DFT results

SnSSe, sheet by DFT (PBEsol) → mean nearest-neighbour distance 2.626 Å, z_max − z_min of the atomic positions 3.063 Å, cell parameter a 3.724 Å, avg. NN distance at the Sn site (6 neighbors) 2.640 Å
In2GaAlO6 [P-6m2] by r2SCAN meta-GGA → elastic stiffness coefficient c13 143.1 GPa, elastic stiffness coefficient c33 315.7 GPa, elastic stiffness coefficient c44 112.1 GPa, νH 0.308, isotropic aggregate VP 7.170 km/s, polycrystalline shear wave velocity 3.780 km/s
W3Ag [P2/m], -0.5% biaxial strain in the (001) plane by DFT (PBE) → volume 16 Å³/atom
SiGe [Pnma] by DFT (PBE) → distance from Si to its farthest first-shell neighbor 2.442 Å
CdLi2SiTe4 [#82] by DFT (PBE) → cell parameter a 6.460 Å, unit cell dimension c 12.14 Å, mass density 4.356 g cm⁻³, mean nearest-neighbour distance 2.646 Å, minimum distance from Te to its nearest neighbors 2.544 Å, distance from Te to its farthest first-shell neighbor 2.854 Å
C15 TaV2 [Fd-3m] by DFT (PBEsol) → N(E) within ~0.2 eV of EF 1.292 states/eV per atom
ordered Sc0.5In0.5N [#166], pressurized to 6 GPa by r2SCAN meta-GGA → theoretical lowest direct bandgap 3.231 eV
GaAuS2 [#129] by DFT (PBEsol) (remark: doubtful) → N(E) within ~0.2 eV of EF 0.239 states/eV per atom
ordered Hg0.5Zn0.5S [#8], [010] axis strained uniaxially by +3% by DFT-LDA → theoretical lowest direct bandgap 0.409 eV
MoTiW2Se8 [#25], pressurized to 0.5 GPa by rev-vdW-DF2 → N(E) within ~0.4 eV of EF 0.320 states/eV per atom
ZnHgSTe [#25] by PET-OMat-S+D3(BJ) (machine-learned potential) → lowest q = 0 optical phonon frequency ν_opt (minus sign if imaginary) 28.06 cm⁻¹
lithium antimonide [#225], (111) in-plane biaxial strain of +2.4%, no out-of-plane cell relaxation by DFT (PBEsol) → hole conductivity effective mass (directional harmonic mean) 0.281 m0, E_strain 5.583 meV per atom, average in-plane normal stress (+ tensile, − compressive) 2.181 GPa